{"compound": "monoclinic W3V2Nb2", "space_group": "No. 8", "method": "WC", "remark": "doubtful: it includes the strain energy of another functional's geometry", "ΔE_mix vs. R-3m V4W3 and R-3m Nb4W3 [meV atom⁻¹]": 37.31}